DFT results

Q: What does DFT-PBE give for hexagonal CaAl2 in P6/mmm (relaxed from P-3m1) (remark: doubtful)?
A: The Fermi-surface average of v_F is 7.689 10⁵ m/s.

Task: estimate the WC result for cubic zirconium monotelluride in Fm-3m (remark: doubtful).
Answer: Fermi-surface average of v_F 6.058 10⁵ m/s

Task: estimate the DFT-PBE result for L12 Fe3Au (remark: doubtful).
Answer: Fermi-surface average of v_F 3.044 10⁵ m/s

Task: estimate the revPBE result for trigonal copper gallium oxide in P3m1 (at a pressure of 6 GPa).
Answer: Fermi-surface average of v_F 1.122 10⁵ m/s

Task: estimate the vdW-DF-cx result for PtCu2 in P-3m1 (remark: doubtful).
Answer: Fermi-surface average of v_F 8.578 10⁵ m/s

Task: estimate the rVV10 result for L12 Pt3Zn in Pm-3m (remark: doubtful).
Answer: Fermi-surface average of v_F 3.718 10⁵ m/s

Q: What does DFT-r2SCAN give for rhombohedral LaErPAs in R3m?
A: The Fermi-surface average of v_F is 0.846 10⁵ m/s and the largest atomic spin magnetic moment is 2.796 Bohr magnetons.

Q: What does r2SCAN+rVV10 give for cubic LuPd3 in Pm-3m?
A: The Fermi-surface average of v_F is 4.473 10⁵ m/s.